First-principles data

When O substituting for N in Zr2CN [Pmmm] (under +3% of biaxial strain in the (100) plane ({110} on the underlying cubic axes), 1 in 8) is calculated with LDA (remark: doubtful: it includes the strain energy of another functional's geometry), the substitution energy E_sub is -1.7 eV.
When As substituting for Si (site 9 of 9) in CSi3 [Pm] (1 in 18) is calculated with LDA (remark: doubtful: it includes the strain energy of another functional's geometry), the substitution energy E_sub is 1.4 eV.
When substitutional cobalt on the chromium site in CrNbS4 [P-6m2] (1 of 4 replaced) is calculated with rVV10 (remark: doubtful: the cells may be in different spin or electronic states, so their differences needn't come from the stated change), the substitution energy E_sub is 1.6 eV.
We ran rev-vdW-DF2 on substitutional yttrium on the lutetium site in lutetium dihydride [I4/mmm] (-2% biaxial strain in the (001) plane, 1/8 doping) and found that its substitution energy E_sub is 0.0 eV.
We ran PBEsol on Se substituting for N (next to 4 Ga) in InGa4N5 [I-4] (1 in 15) and found that its substitution energy E_sub is 2.2 eV.
We ran PET-OMat-S (machine-learned potential) on substitutional phosphorus on the germanium site (site 3 of 9) in ordered Sn0.25Ge0.75 [P3m1] (1 of 27 replaced) and found that its substitution energy E_sub is 0.3 eV.
We ran LDA on Bi substituting for Sn in Cu3Sn [P63/mmc] (1 in 6) (remark: doubtful: it includes the strain energy of another functional's geometry) and found that its substitution energy E_sub is 1.0 eV.
We ran r²SCAN+rVV10 on substitutional phosphorus on the sulfur site (site 1 of 4) in Mo3S4SeTe [Cm] (1 of 20 replaced) and found that its substitution energy E_sub is 1.7 eV.
We ran PBE on Ge substituting for P in Ca3PCl3 [Pm-3m] (1 in 4) and found that its substitution energy E_sub is 2.8 eV.
We ran PBEsol on Al substituting for Sn (site 2 of 6) in Sn6C5Ge [P3m1] (1 in 18) and found that its substitution energy E_sub is -1.8 eV.
We ran r²SCAN+D3(BJ) on substitutional tin on the indium site in Ga3InSSe3 [P3m1] (1 of 4 replaced) (remark: doubtful: it includes the strain energy of another functional's geometry) and found that its substitution energy E_sub is 1.6 eV.
When P substituting for N (site 1 of 3) in Ti6CN5 [P-1] (1 in 10) is calculated with MACE-MPA-0 (machine-learned potential), the substitution energy E_sub is 3.0 eV.